Calculated properties

r²SCAN run on PtPdZn₄ (C2/m, No. 12) finished: density of states within about 0.2 eV of the Fermi level = 0.268 states/eV per atom
HSE06+BSE run on Al₂O₃ (P2₁/c, No. 14), (010) facet, film 6.0 angstroms in thickness finished: binding energy of the lowest direct exciton = 1.671 eV, energy of the lowest bright exciton = 3.945 eV